Computed values

* reaction Ir(hfac)(CO)2* + O* → Ir(CF3C(O)CC(CF3)O)(CO)2* + OH* on Ir(100), hfac: hexafluoroacetylacetonate: optB88-vdW//rev-vdW-DF2 (remark: the same calculation in rev-vdW-DF2 missed its lab check) activation energy relative to the separately adsorbed reactants 1.15 eV